First-principles data

HSE06 ΔSCF on r²SCAN geometries predicts that an In atom (with a share of the trapped electrons; neighbours O at 2.10, 2.12 and 2.19 Å; nearest metal Zn at 2.53 Å; 1.8 Å from the defect) at an O vacancy (charge 0; the missing O was bonded to 2 In and 1 Zn; nearest metals In at 1.8 Å, Zn at 2.1 Å, In at 2.5 Å, Ga at 3.1 Å and Ga at 3.6 Å) in amorphous InGaZnO4 of low density (5.24 g/cm³) (remark: not checked against measurements; a learned potential made the glass) has an In 3d XPS binding energy shift vs. the mean over In atoms in the defect-free film of 0.06 eV.